DFT results

crystal & system & functional & remark & Gibbs free energy of activation ΔG‡ at 25 °C for the greatest climb from the reactants or any previously reached minimum [kJ mol⁻¹] \\
\hline
hydrolytic cleavage of the silicon–oxygen bond of the SiO2 model compound Si(OSiH3)2(OH)-OSiH3 facilitated by aqueous H2SO4 & reactants plus 3 explicit H2O, preformed etchant complex conc. 1 M, associative mechanism, alt. to lowest path found & ωB97M-V/C-PCM//B3LYP-D4 & this method missed its lab check & 76.9 \\